First-principles data

According to r2SCAN+rVV10, triclinic Li2PbPaCl8 (lithium lead protactinium chloride) in P-1, No. 2 has a net magnetization of 0.035 T.
At the r2SCAN+U level, cubic Ba4Cu6F19 (barium copper fluoride) in I23, No. 197 shows a net magnetization of 0.14 T and a degree of spin polarisation at the Fermi energy of -100 %.
At the r2SCAN+U+rVV10 level, monoclinic TlFe2PdBr8 (thallium iron palladium bromide) in Cm, No. 8 shows a net magnetization of 0.22 T.
According to DFT-r2SCAN, orthorhombic La-Fe-Ga compound LaFe6Ga6 in Immm, No. 71 has a net magnetization of 0.84 T and a degree of spin polarisation at the Fermi energy of 4 %.